First-principles data

hybrid DFT (HSE06) run on Sn-Zn-O in the amorphous phase, cation composition Sn:Zn = 1:2 (remark: a learned potential made the glass; not checked against measurements) finished: share of the lowest empty state on Sn = 21 %, share of the lowest empty state on Zn = 29 %, share of the lowest empty state on O = 50 %
hybrid DFT (HSE06) run on Sn-Zn-O in the amorphous phase, cation composition Sn:Zn = 1:1 (remark: a learned potential made the glass; not checked against measurements) finished: share of the lowest empty state on Sn = 29 %, share of the lowest empty state on Zn = 19 %, share of the lowest empty state on O = 53 %
hybrid DFT (HSE06) run on Sn-Zn-O in the amorphous phase, cation composition Sn:Zn = 2:1 (remark: a learned potential made the glass; not checked against measurements) finished: share of the lowest empty state on Sn = 35 %, share of the lowest empty state on Zn = 11 %, share of the lowest empty state on O = 54 %
hybrid DFT (HSE06) run on amorphous SnO2 (remark: a learned potential made the glass; not checked against measurements) finished: share of the lowest empty state on Sn = 44 %, share of the lowest empty state on O = 56 %